FeNaH₃ (#194), (112̄0) surface, 5.0 Å thick film
functional: PBEsol
slab thickness d between the centres of the outermost atoms: 4.242 Å
closest atom–atom distance: 1.672 Å

SrHN (Pnma), (010) surface, 7.8 Å film
functional: PBEsol
slab thickness d between the centres of the outermost atoms: 7.252 Å
closest atom–atom distance: 1.041 Å

KHBr₂ (#140), (100) surface, 10.9 Å thick film
functional: HSE06
slab thickness d between the centres of the outermost atoms: 9.968 Å
closest atom–atom distance: 1.539 Å

Ni₅Fe₄ (#71), (010) surface, 8.8 Å thick film
functional: PBEsol
remark: doubtful: a label or description may not fit the structure that was computed
slab thickness d between the centres of the outermost atoms: 7.608 Å

Rb2NiH4 (I4/mmm), (100) surface, 14.6 Å film
functional: HSE06
slab thickness d between the centres of the outermost atoms: 13.83 Å
closest atom–atom distance: 1.518 Å

TaYO₄ (#31), (100) surface, 10.6 Å thick film
functional: HSE06
slab thickness d between the centres of the outermost atoms: 10.39 Å

TaMoN (Cm), (010) surface, 5.9 Å film
functional: r2SCAN
remark: doubtful: the cells may differ in a second way, such as a distortion that only some of them made, so their differences needn't come from the stated change
slab thickness d between the centres of the outermost atoms: 4.897 Å
closest atom–atom distance: 1.894 Å

RuSr₂H₆ (#225), (110) surface, 8.0 Å thick film
functional: HSE06
slab thickness d between the centres of the outermost atoms: 7.536 Å
closest atom–atom distance: 1.713 Å

CuH (P63mc), (11-20) surface, 7.1 Å film
functional: PBEsol
slab thickness d between the centres of the outermost atoms: 6.013 Å
closest atom–atom distance: 1.661 Å

AlCr₂ (#164), (101̄0) surface, 3.5 Å thick film
functional: r2SCAN
slab thickness d between the centres of the outermost atoms: 1.853 Å

CaH2PbO2Br2 (Cm), (010) surface, 9.7 Å film
functional: r2SCAN
slab thickness d between the centres of the outermost atoms: 8.695 Å
closest atom–atom distance: 0.959 Å

Rb₂SiH₅F (#107), (100) surface, 5.7 Å thick film
functional: HSE06
slab thickness d between the centres of the outermost atoms: 4.862 Å
closest atom–atom distance: 1.568 Å